Computed values

bare TiN(100), reaction Mo(PhEt)2 → Mo(PhEt)* + PhEt* (Mo(PhEt)2 = bis(ethylbenzene)molybdenum) at a full inhibitor layer of ethanol (bound by EtOH → C2H5O* + ½ H2; 6.7 per nm²), less one molecule per cell,, 1.78 nm² cell
functional: r²SCAN+rVV10
remark: not checked against measurements
reaction energy (from the separated reactants to the adsorbed products): -0.60 eV

reaction P2* → 2 P* on Ru/Si-terminated CsCl-type RuSi(110)
functional: optB88-vdW//rev-vdW-DF2
remark: not checked against measurements
reaction energy (each species adsorbed separately): -0.02 eV